Simulation summary

We ran transition-state theory on HSE06-D3(BJ)//r2SCAN+rVV10 on the reaction Cl* + H* → HCl(g) (recombinative desorption) at two top atoms that surface each other across a trough (Si-Cl and Si-H) on H-covered Si(110) surface, apart from the reacting sites (1.25 nm² surface cell) (remark: r2SCAN+rVV10 missed its lab check on barriers; the products lie above the transition state) and found that its log10 of the rate constant of crossing the barrier in s⁻¹ (400 °C) is -7.5, its log10 of the rate constant of crossing the barrier in s⁻¹ (600 °C) is -2.5, its log10 of the rate constant of crossing the barrier in s⁻¹ (800 °C) is 0.6 and its log10 of the rate constant of crossing the barrier in s⁻¹ (1000 °C) is 2.8.
We ran transition-state theory on rev-vdW-DF2//r2SCAN+rVV10 on the reaction Ge2H5* → GeH2* + GeH3* (decomposition of an adsorbed fragment; the group's GeH3 moves to a surface Ge atom that is three or more bonds from its site, and its Ge atom bonds to a surface Ge atom that is bonded to its site) at the two atoms of one dimer (Ge-Ge2H5 and Ge-H) on otherwise clean Si(001)-(2×1) with a Ge top layer (2.36 nm² surface cell) (remark: r2SCAN+rVV10 missed its lab check on barriers; a lower path may exist; other bonds change too) and found that its log10 of the rate constant of crossing the barrier in s⁻¹ (400 °C) is -0.7, its log10 of the rate constant of crossing the barrier in s⁻¹ (600 °C) is 2.7, its log10 of the rate constant of crossing the barrier in s⁻¹ (800 °C) is 4.8 and its log10 of the rate constant of crossing the barrier in s⁻¹ (1000 °C) is 6.3.
When the reaction O-H* + HfBr4 → O-HfBr3* + HBr (first ligand exchange) on α-cristobalite SiO₂(101) terminated by 4.9 non-geminal single silanol groups per nm² (1.63 nm² surface cell) is calculated with transition-state theory on ωB97M-V//r2SCAN+rVV10 (remark: r2SCAN+rVV10 missed its lab check on barriers; a lower path may exist), the log10 of the rate constant of crossing the barrier in s⁻¹ (from the adsorbed state, 400 °C) is 7.3.